orthorhombic LaMn2Ge2N in Cmmm
functional: r2SCAN
magnetic moment: 0.0 μB/atom

rhombohedral MgHgO2 in R-3m, at 8 GPa
functional: r2SCAN
lowest optical phonon at the zone centre (negative if imaginary): 125.8 cm⁻¹

tetragonal Sc2Zr2Au in I4/mmm
functional: PBEsol
volume: 21 Å³/atom

Mg2Zn3S4Te in R3m
functional: LDA
remark: doubtful: the gap is so narrow that the bands may be crossed or inverted
computed band gap: 0.1 eV

cubic GaB3N4 in P-43m
functional: PBEsol
mean electronic relative permittivity: 4.994
long-wavelength refractive index (mean over directions): 2.235
birefringence (extraordinary less ordinary index): 0.000

cubic VCu7 in Fm-3m
functional: r2SCAN
remark: without LO-TO splitting
highest zone-center phonon: 288 cm-1

tetragonal LaLuV2O8 in I-4m2
functional: CHGNet 0.3.0 (machine-learned potential)
remark: without LO-TO splitting
highest zone-center phonon: 838 cm-1

Sn3S4Se2 in C2/m
functional: rVV10
lowest optical phonon at the zone centre (negative if imaginary): 43.67 cm⁻¹